DFT results

* RbSrSbS₄ [P2₁/m, #11]: r²SCAN+rVV10 formation energy -1.21 eV/atom
* K₂AlH₄F [P4/mmm, #123]: r2SCAN meta-GGA formation energy -0.92 eV/atom
* Sr₂NiPt₃Al₄ [P4̄m2, #115]: r2SCAN meta-GGA formation energy -0.90 eV/atom
* Cs3Nd2HoO6 [C2/m]: r2SCAN meta-GGA formation energy -2.80 eV/atom